bare Cu(111), reaction MoCl5 → MoCl4* + Cl* at a full inhibitor layer of butylphosphonic acid (bound by BuPO3H2 → PC4H10O3* + ½ H2; 5.4 per nm²), less one molecule per cell,, 1.48 nm² cell, gas at 10 Pa / transition-state theory on r2SCAN+rVV10 (remark: not checked against measurements; each molecule is taken to wait as the bound ion; from a constrained structure, not a true saddle; the adsorbed precursor is ionized, so this holds only at about one per cell; the inhibitors move aside, over an unknown barrier; the product can fall back, so it assumes a further step that takes 1 s; the reference layer relaxed to a lower form; the top may be a constrained point on the way into the layer; with estimated vibrations) / log10 of the net rate per site in s⁻¹ at 250 °C, for this reaction in the absence of competing ones: 0.0
bare Pt(111) slab, reaction [C5H4N]* + Hf(NMe2)4 → NMe2* + [C5H4N]Hf(NMe2)3* (Hf(NMe2)4 = tetrakis(dimethylamido)hafnium) at a full inhibitor layer of pyridine (bound by pyridine → C5H4N* + ½ H2; 4.2 per nm²), cell footprint 1.67 nm², gas pressure set to 10 Pa / transition-state theory on rev-vdW-DF2//r2SCAN+rVV10 (remark: not checked against measurements; from a constrained structure, not a true saddle; the final products' energy is unknown; with estimated vibrations) / log10 of the net rate per site in s⁻¹ at 150 °C, for this reaction in the absence of competing ones: -43.7 / log10 of the net rate per site in s⁻¹ at 250 °C, for this reaction in the absence of competing ones: -36.8 / log10 of the net rate per site in s⁻¹ at 350 °C, for this reaction in the absence of competing ones: -32.1
bare Ru(0001) slab, reaction HfCl4 → HfCl4* (between the inhibitors) at a full inhibitor layer of (dimethylamino)dimethyl(octyl)silane (bound by SiMe2(nOct)(NMe2) → SiC12H28N* + ½ H2; 1.9 per nm²), less one molecule per cell,, cell footprint 1.57 nm², gas pressure set to 10 Pa / transition-state theory on rev-vdW-DF2//r2SCAN+rVV10 (remark: not checked against measurements; from a constrained structure, not a true saddle; the inhibitors move aside, over an unknown barrier; the reference layer relaxed to a lower form; the top may be a constrained point on the way into the layer; with estimated vibrations) / log10 of the net rate per site in s⁻¹ at 150 °C, for this reaction in the absence of competing ones: 4.1 / log10 of the net rate per site in s⁻¹ at 250 °C, for this reaction in the absence of competing ones: 4.0 / log10 of the net rate per site in s⁻¹ at 350 °C, for this reaction in the absence of competing ones: 3.7
amorphous WO₃ with an OH density of 4.1 nm⁻², as a model of native W oxide, reaction O-H* + HfCl4 → O-HfCl3* + HCl at a full inhibitor layer of 3-hexyne (bound by hexyne + H* → C6H11*; 2.7 per nm²), cell footprint 1.46 nm², gas pressure set to 10 Pa / transition-state theory on r2SCAN+rVV10 (remark: not checked against measurements; from a constrained structure, not a true saddle; one patch of a glass that a learned potential made; the products lie above the transition state; the separated products may be too high; with estimated vibrations) / log10 of the net rate per site in s⁻¹ at 150 °C, for this reaction in the absence of competing ones: -6.7 / log10 of the net rate per site in s⁻¹ at 250 °C, for this reaction in the absence of competing ones: -5.4 / log10 of the net rate per site in s⁻¹ at 350 °C, for this reaction in the absence of competing ones: -4.6
amorphous Si3N4 with 4.3 NH2 and 4.3 NH per nm², carrying the product of N-H* + MoCp2H2 → N-MoH2(C5H5)* + CpH, reaction MoH2(C5H5)* + H2 → MoH3(C5H5)* + H* (with that H on an atom that held the fragment), cell footprint 1.16 nm², gas pressure set to 10 Pa / transition-state theory on HSE06-D3(BJ)//r2SCAN+rVV10 (remark: not checked against measurements; includes a rearrangement of the surface; its edge-sharing tetrahedra may be unusually reactive; one patch of a glass that a learned potential made; the product can fall back, so it assumes a further step that takes 1 s; the slab has a lower form) / log10 of the net rate per site in s⁻¹ at 150 °C, for this reaction in the absence of competing ones: -10.7 / log10 of the net rate per site in s⁻¹ at 250 °C, for this reaction in the absence of competing ones: -10.7 / log10 of the net rate per site in s⁻¹ at 350 °C, for this reaction in the absence of competing ones: -10.7 / log10 of the net rate per site in s⁻¹ at 450 °C, for this reaction in the absence of competing ones: -10.7
bare Mo(110) slab, reaction AlCl3 → AlCl2* + Cl* at a full inhibitor layer of aniline (bound by aniline → C6H6N* + ½ H2; 2.6 per nm²), cell footprint 1.54 nm², gas pressure set to 10 Pa / transition-state theory on r2SCAN+rVV10 (remark: not checked against measurements; the inhibitors move aside, over an unknown barrier; the product can fall back, so it assumes a further step that takes 1 s; with estimated vibrations) / log10 of the net rate per site in s⁻¹ at 150 °C, for this reaction in the absence of competing ones: -19.4 / log10 of the net rate per site in s⁻¹ at 250 °C, for this reaction in the absence of competing ones: -15.7 / log10 of the net rate per site in s⁻¹ at 350 °C, for this reaction in the absence of competing ones: -13.2
methylated amorphous SiO2 (a model of SiOCH), with 2.8 Si-CH3 and 1.4 OH per nm², reaction O-[C3H9Si]* + TiI4 → O-TiI3* + [C3H9Si]I at a full inhibitor layer of (dimethylamino)trimethylsilane (bound by SiMe3(NMe2) + H* → SiC3H9* + C2H7N; 0.7 per nm²), 1.45 nm² cell, gas at 10 Pa / transition-state theory on r2SCAN+rVV10 (remark: not checked against measurements; one patch of a glass that a learned potential made; the slab may have a lower form; with estimated vibrations) / log10 of the net rate per site in s⁻¹ at 250 °C, for this reaction in the absence of competing ones: -16.0 / log10 of the net rate per site in s⁻¹ at 400 °C, for this reaction in the absence of competing ones: -12.5 / log10 of the net rate per site in s⁻¹ at 550 °C, for this reaction in the absence of competing ones: -10.3
non-crystalline HfO₂ with 6.7 surface OH groups per square nanometer, reaction [C6H6N]* + LaCp3 → C5H5* + [C6H6N]La(C5H5)2 (LaCp3 = tris(cyclopentadienyl)lanthanum) at a full inhibitor layer of aniline (bound by aniline + OH* → C6H6N* + H2O; 4.2 per nm²), cell footprint 1.19 nm², gas pressure set to 10 Pa / transition-state theory on rev-vdW-DF2//r2SCAN+rVV10 (remark: not checked against measurements; from a constrained structure, not a true saddle; one patch of a glass that a learned potential made; the constraint may raise the top; with estimated vibrations) / log10 of the net rate per site in s⁻¹ at 150 °C, for this reaction in the absence of competing ones: -20.6 / log10 of the net rate per site in s⁻¹ at 250 °C, for this reaction in the absence of competing ones: -17.1 / log10 of the net rate per site in s⁻¹ at 350 °C, for this reaction in the absence of competing ones: -14.7